Compound	Symmetry	Case	Theory	Remark	Result
Ca2Co12P7	P-6	neutral Ca vacancy, site 1a at 0 0 0, Ca-rich	r²SCAN	-	formation enthalpy 2.9 eV
Mg₄NiPt₃	I4/mmm	(101)-oriented surface, Mg termination above Pt, Mg, Pt, Mg and Pt	r²SCAN	-	work function Φ 3.8 eV
gallium orthovanadate	Cmcm	vanadium-site vacancy (v(V))	r2SCAN with HSE06 band edges	further charges may be stable	PL band width W(300 K) for hole capture by the -1 state 0.69 eV
TlAg2RuBr8	P2/m	-	r2SCAN+rVV10	-	dNN(Ru–Br) 2.48 Å; dNN(Ag–Br) 2.75 Å; dNN(Tl–Br) 2.82 Å
CaCuP	P6₃/mmc	substitutional lithium impurity at the calcium site (Li(Ca)), Δμ at the growth limit of lowest defect ΔHf	r2SCAN with HSE06 band edges	-	formation energy with the Fermi level at midgap -0.25 eV
β-V₄As₃	-	(101̄)-oriented surface, As termination above V and VAs	r²SCAN	-	work function Φ 4.6 eV
Ge₀.₉₂₇C₀.₀₇₃	Fd3̄m	substitutionally disordered alloy	r²SCAN	-	volume per atom 21 A^3/atom
delta-AuSn	P63/mmc	dilute Ti solute	r²SCAN	it replaces Au; with a chemical potential of -0.21 eV for the replaced atom	solution energy relative to the elemental solute -0.18 eV